Q: What does DFT (r2SCAN) give for In₃GaP₂As₂ (space group #38)?
A: The computed widest gap near the Fermi level is 0.542 eV and the computed gap between filled and empty levels is 0.542 eV.

Task: estimate the vdW-DF-C09 result for Li₂PdH₄ (space group #139).
Answer: computed widest gap near the Fermi level 1.304 eV and computed gap between filled and empty levels 1.304 eV

Q: What does HSE06@PBE give for an In atom occupying an Al lattice site (site 1 of 3) in GaAlN₂ (space group #8) (1 out of 9)?
A: The computed widest gap near the Fermi level is 3.869 eV and the computed gap between filled and empty levels is 3.869 eV.

Q: What does DFT (r2SCAN) give for Si₅Ge₃ (space group #215)?
A: The computed widest gap near the Fermi level is 0.689 eV and the computed gap between filled and empty levels is 0.689 eV.

Task: estimate the hybrid DFT (HSE06) result for a neutral As-on-P antisite (site 3 of 3) in In4Ga2P3As3 (space group P1) (24-atom cell).
Answer: computed widest gap near the Fermi level 0.878 eV and computed gap between filled and empty levels 0.878 eV

Task: estimate the DFT (PBEsol) result for Zn3S2Se (space group P3m1).
Answer: computed widest gap near the Fermi level 1.495 eV and computed gap between filled and empty levels 1.495 eV

Task: estimate the PBE0 result for a S atom occupying a Br lattice site in Cs₂ClBr (space group #166) (1 out of 7) (remark: doubtful).
Answer: computed widest gap near the Fermi level 2.751 eV

Q: What does r2SCAN+D3(BJ) give for W₂SSe₂Te (space group #156)?
A: The computed widest gap near the Fermi level is 0.625 eV and the computed gap between filled and empty levels is 0.625 eV.